First-principles data

Calculations on a Mo atom (in C8H25MoN4; bonded to 4 N, and to Ru of the surface) of reacted Mo(NMe2)4 (turned into C8H25MoN4 (with H from the slab, on Ru)) on 1 ML H(fcc)/Ru(0001) (surface concentration Γ = 0.99 nm⁻²) with PBEsol ΔSCF on r2SCAN+rVV10 geometries (remark: not checked against measurements; other products may be lower; less sure for a transition metal in a compound) yield a core-level Mo 3d5/2 binding-energy shift (relative to Mo bonded to 4 N in gaseous Mo(NMe2)4, after adding the adsorbate-free surface's work function) of 0.93 eV.
Calculations on the gas-phase dissociative ionization e⁻ + ZrCl3(OEt) → ZrCl2(OEt)⁺ + Cl + 2 e⁻ with ωB97M-V//ωB97X-D3(BJ) (remark: not checked against measurements) yield a minimum energy thermochemically required for the reaction at 0 K of 12.06 eV.
With DD-PBE0 on HSE06 geometries, we obtain for an oxygen interstitial defect complexed with substitutional sulfur in elemental silicon (charge +1, spin 1/2, about C1 symmetry, nucleus: Si with 4 Si at 2.35 to 2.36 Å, 5.78 Å from the atom with the most spin) (remark: the isotropic part lacks core polarization) an isotropic ²⁹Si hyperfine parameter A_iso of -27.8 MHz and a b(²⁹Si) (A∥ = a + 2b) of -1.76 MHz.
Calculations on adsorbed CH2CH on Ir(211) with rev-vdW-DF2 (remark: this method missed its lab check) yield a formation energy ΔEf with respect to gaseous CH4 and H2 of 0.74 eV.
Calculations on the gas-phase dissociative electron attachment e⁻ + W(iPr)Cl5 → W(iPr)Cl4 + Cl⁻ with PBE0-D3(BJ)//ωB97X-D3(BJ) (remark: not checked against measurements) yield a minimum energy thermochemically required for the reaction at 0 K of -1.56 eV.
With HSE06 on r2SCAN geometries, we obtain for an O atom (bonded to 1 Ga and 3 Zn; 2.67 Å from the defect) at interstitial H (charge +1; as a hydroxyl; nearest metals Zn at 2.5 Å, Zn at 2.5 Å, In at 2.7 Å, Ga at 3.0 Å and Ga at 3.0 Å) in amorphous InGaZnO4 quenched at 270 K/ps (remark: such values missed their lab check; a learned potential made the glass) a ¹⁷O QCC (C_Q) of -1.76 MHz.
Calculations on the P42/mnm phase of SnO2 containing 1.1×10²¹ fluorine atoms per cm³ in place of 2.08% of its oxygen atoms (neutral dopants arranged periodically, fixed undoped r2SCAN cell, without spin-orbit interaction) with LAK on r2SCAN geometries (remark: not checked against measurements) yield a VBM shift upon doping, with host-core alignment of -0.045 eV, a retained spectral weight at the valence band maximum (VBM) of 97 %, a F contribution to the valence band maximum of 0.1 %, a CBM shift upon doping, with host-core alignment of -0.107 eV, a spectral weight retained by the conduction band edge of 99 % and a F contribution to the conduction band minimum of 0.4 %.
With HSE, we obtain for magnesium incorporated on the silicon sublattice complexed with carbon incorporated on the oxygen sublattice in α-quartz silicon(IV) oxide (#154) (charge -1, spin 1/2, about C1 symmetry, nucleus: C with 1 O at 1.40 Å, 1 Si at 1.79 Å and 1 Mg at 2.06 Å, part of the defect and with the most spin) a ¹³C Fermi contact term a of 84.8 MHz, a dipolar ¹³C hyperfine coupling constant T (A∥ = a_iso + 2T) of 68.6 MHz, a ∫(ρ↑ − ρ↓) dV over the atom's Voronoi cell of 0.753 electrons, a net s-electron spin within the atom's projector augmented-wave sphere of 0.025 electrons and a Np↑ − Np↓ in the atom's PAW sphere of 0.362 electrons.